First-principles data

When Cs₂KMoBr₄Cl₂ in I4/mmm is calculated with DFT-LDA, the maximum site-projected spin moment is 2.344 Bohr magnetons. When the Mn₂Sn₃O₈ (110) surface in C2/m (10.5 Å thick film) is calculated with r2SCAN meta-GGA, the maximum site-projected spin moment is 4.295 Bohr magnetons. When the Al₂V₂O₇ (001) surface in C2/c (14.5 Å thick film) is calculated with HISS, the maximum site-projected spin moment is 0.859 Bohr magnetons. We ran HSE06 hybrid DFT on CoNiCuSi in F-43m (remark: doubtful) and found that its maximum site-projected spin moment is 1.670 Bohr magnetons. We ran mTASK on Ba₃FeO₄ in R-3c and found that its maximum site-projected spin moment is 3.568 Bohr magnetons. We ran r2SCAN+rVV10 on Ru8Al15Sb in C2 and found that its maximum site-projected spin moment is 0.001 Bohr magnetons. When Pd substituting for Ni in Ni2VPO7 in Cm (1 in 6) is calculated with HSE06 hybrid DFT, the maximum site-projected spin moment is 1.768 Bohr magnetons. We ran PBEsol+SOC on NdY₃S₆ in P2₁/m and found that its maximum site-projected spin moment is 2.860 Bohr magnetons and its largest orbital moment magnitude on any atom is 1.782 Bohr magnetons.